Calculated properties

| Crystal | Symmetry | System | Functional | Remark | Result |
|---|---|---|---|---|---|
| AgAlS4Si | I-4 | Zn incorporated on the Al sublattice, substituted fraction x = 1/5 | DFT-LDA | doubtful | M_tot per cell 0.008 Bohr magnetons; maximum site-projected spin moment 0.001 Bohr magnetons |
| MgZn3Si2O8 | C2 | neutral Si vacancy, 28-atom cell | r2SCAN meta-GGA | - | M_tot per cell 4 Bohr magnetons |
| VPt3S8 (vanadium platinum sulfide) | P-3m1 | Bi incorporated on the Pt sublattice (site 1 of 2), substituted fraction x = 1/9 | r²SCAN+D3(BJ) | doubtful | M_tot per cell 3.985 Bohr magnetons |
| β-cristobalite O2Si | I-42d | vanadium incorporated on the Si sublattice, substituted fraction x = 1/16 | DFT (PBEsol) | - | M_tot per cell 1 Bohr magnetons; maximum site-projected spin moment 0.766 Bohr magnetons |
| AgHg2AlTe4 | I-42m | Au substituting for Hg, 1 in 8 | r2SCAN meta-GGA | doubtful | M_tot per cell 0.249 Bohr magnetons; maximum site-projected spin moment 0.037 Bohr magnetons |
| vesignieite BaCu3H2O10V2 | C2/m | neutral vanadium on the Cu site (2-fold site), cell size N_atoms = 36 | r2SCAN meta-GGA | not the ground state | M_tot per cell 6 Bohr magnetons |
| Rb2AgAuH6 (rubidium silver gold hydride) | I4/mmm | neutral Ag-site vacancy, cell size N_atoms = 40 | HLE16 | - | M_tot per cell 1 Bohr magnetons; maximum site-projected spin moment 0.122 Bohr magnetons |
| MgSSe2Zn2 | Cm | As incorporated on the Se sublattice (site 3 of 4), substituted fraction x = 1/8 | AK13 | doubtful: the moment doesn't fit the electron count, so bands are partly filled on this k-mesh | M_tot per cell 0.777 Bohr magnetons; maximum site-projected spin moment 0.240 Bohr magnetons |
| Cs2NaTlF6 (cesium sodium thallium fluoride) | Fm-3m | O incorporated on the F sublattice, 16.7% O-doped | PBEsol+D3(BJ) | - | M_tot per cell 1 Bohr magnetons; maximum site-projected spin moment 0.867 Bohr magnetons |
| Al3As2In4Sb5 | Cm | Pb incorporated on the In sublattice (site 3 of 4), substituted fraction x = 1/12 | r2SCAN meta-GGA | doubtful | M_tot per cell 0.395 Bohr magnetons; maximum site-projected spin moment 0.056 Bohr magnetons |
| AsSU | I4/mmm | neutral As-site vacancy, cell size N_atoms = 30 | r2SCAN meta-GGA | doubtful | M_tot per cell 26.05 Bohr magnetons |
| MgPt2Ni intermetallic | P4/mmm | neutral Ni-site vacancy, cell size N_atoms = 32 | HSE06 hybrid DFT | doubtful | M_tot per cell 11.49 Bohr magnetons |
| Fe3GaSn2 | P6/mmm | neutral Ga vacancy, 36-atom cell | r²SCAN+rVV10 | doubtful: the moment doesn't fit the electron count, so bands are partly filled on this k-mesh | M_tot per cell 1.428 Bohr magnetons; maximum site-projected spin moment 2.647 Bohr magnetons |
| In5GaP2As4 | P3m1 | neutral In-on-P antisite (next to 4 In), 36-atom cell | DFT (PBEsol) | doubtful | M_tot per cell 0.257 Bohr magnetons; maximum site-projected spin moment 0.041 Bohr magnetons |
| Rb2NiF4 (rubidium nickel fluoride) | I4/mmm | neutral Rb-site vacancy, cell size N_atoms = 28 | DFT (PBEsol) | doubtful | M_tot per cell 0.057 Bohr magnetons; maximum site-projected spin moment 1.673 Bohr magnetons |
| CoO4P | Pnma | Ni incorporated on the Co sublattice, 12.5% Ni-doped | r²SCAN+rVV10 | not the ground state | M_tot per cell 29 Bohr magnetons; maximum site-projected spin moment 3.032 Bohr magnetons |
| Ba3MoO6 | C2/m | P substituting for O (4-fold site), 1 in 18 | r2SCAN meta-GGA | - | M_tot per cell 1 Bohr magnetons; maximum site-projected spin moment 0.514 Bohr magnetons |
| B2CoGaO6 | R-3 | neutral O-site vacancy, cell size N_atoms = 40 | PBEsol+SOC | - | M_tot per cell 13.93 Bohr magnetons; maximum site-projected spin moment 2.817 Bohr magnetons; maximum absolute local orbital moment 0.291 Bohr magnetons |
| Sr2HfSnO6 (strontium hafnium tin oxide) | I4/m | In incorporated on the Sn sublattice, substituted fraction x = 1/4 | DFT (PBEsol) | - | M_tot per cell 0.903 Bohr magnetons; maximum site-projected spin moment 0.089 Bohr magnetons |
| CCsO3 | R-3c | neutral Cs-site vacancy, cell size N_atoms = 40 | DFT-LDA | doubtful: the moment doesn't fit the electron count, so bands are partly filled on this k-mesh | M_tot per cell 3.27 Bohr magnetons; maximum site-projected spin moment 0.320 Bohr magnetons |
| MgTl2ZnF6 | Fm-3m | Au substituting for Zn, 1 in 4 | DFT (PBEsol) | - | M_tot per cell 1 Bohr magnetons; maximum site-projected spin moment 0.631 Bohr magnetons |
| CoPd2Al3 intermetallic | P4/mmm | Ru incorporated on the Co sublattice, substituted fraction x = 1/4 | DFT (PBEsol) | doubtful | M_tot per cell 0.652 Bohr magnetons |
| GePtS2Se | C2/m | P incorporated on the S sublattice (2-fold site), 8.33% P-doped | MS-PBEl | - | M_tot per cell 0.999 Bohr magnetons; maximum site-projected spin moment 0.340 Bohr magnetons |
| InAl5Sb6 (indium aluminum antimonide) | P3m1 | Ge incorporated on the In sublattice, substituted fraction x = 1/4 | DFT (PBEsol) | doubtful: the moment doesn't fit the electron count, so bands are partly filled on this k-mesh | M_tot per cell 0.555 Bohr magnetons; maximum site-projected spin moment 0.070 Bohr magnetons |
| ordered MgSe0.5Te0.5 | R-3m | neutral Mg self-interstitial, cell size N_atoms = 52 | r²SCAN+rVV10 | doubtful: the moment doesn't fit the electron count, so bands are partly filled on this k-mesh | M_tot per cell 1 Bohr magnetons; maximum site-projected spin moment 0.029 Bohr magnetons |
| HgZnC4N4S4 | P1 | neutral C-on-N antisite, 28-atom cell | BLYP | - | M_tot per cell 1 Bohr magnetons; maximum site-projected spin moment 0.265 Bohr magnetons |
| CGe3Te4Y8 | R-3m | neutral Te-site vacancy (site 2 of 2), cell size N_atoms = 32 | r2SCAN meta-GGA | doubtful: the moment doesn't fit the electron count, so bands are partly filled on this k-mesh | M_tot per cell 0.985 Bohr magnetons; maximum site-projected spin moment 0.031 Bohr magnetons |
| K2TlInO4 (potassium thallium indium oxide) | P2/m | Cd incorporated on the Tl sublattice, substituted fraction x = 1/6 | r²SCAN+D3(BJ)-ATM | - | M_tot per cell 1 Bohr magnetons; maximum site-projected spin moment 0.179 Bohr magnetons |
| CdHg3Zn4S8 (cadmium mercury zinc sulfide) | P3m1 | neutral Hg-site vacancy (site 1 of 3), cell size N_atoms = 48 | BEEF-vdW | doubtful | M_tot per cell 0.189 Bohr magnetons; maximum site-projected spin moment 0.024 Bohr magnetons |
| SrLa2S2F4 | I4/mmm | Ba substituting for La, 1 in 10 | DFT (PBEsol) | doubtful | M_tot per cell 0.488 Bohr magnetons; maximum site-projected spin moment 0.048 Bohr magnetons |
| HfZrSn2Se8 | P3m1 | Sb substituting for Se (site 7 of 8), 1 in 32 | r²SCAN+D3(BJ) | doubtful: the moment doesn't fit the electron count, so bands are partly filled on this k-mesh | M_tot per cell 0.750 Bohr magnetons; maximum site-projected spin moment 0.237 Bohr magnetons |
| ScBiTe3 (scandium bismuth telluride) | - | neutral Sc-site vacancy in a sheet, cell size N_atoms = 35 | r²SCAN+D3(BJ)-ATM | - | M_tot per cell 2.999 Bohr magnetons; maximum site-projected spin moment 0.475 Bohr magnetons |